[PBEsol] Th₃B₂C₃ (P2/m, monoclinic), uniaxial [001] strain of +2%: atomic volume = 15.6 A^3/atom